Calculated properties

Within r2SCAN, gold indium antimonide (Au2In3Sb) (I-42d) is found to have a magnetic moment per atom of 0.00 Bohr magnetons per atom. calcium yttrium manganese hydride (CaYMnH6) (F-43m) was studied in PBE, where its magnetic moment per atom equals 0.00 Bohr magnetons per atom. Within r2SCANh, barium lanthanum bismuth oxide (Ba2LaBiO6) (C2/m) is found to have a magnetic moment per atom of 0.00 Bohr magnetons per atom. Within HSE06, rutile HfO2 is found to have a magnetic moment per atom of 0.00 Bohr magnetons per atom.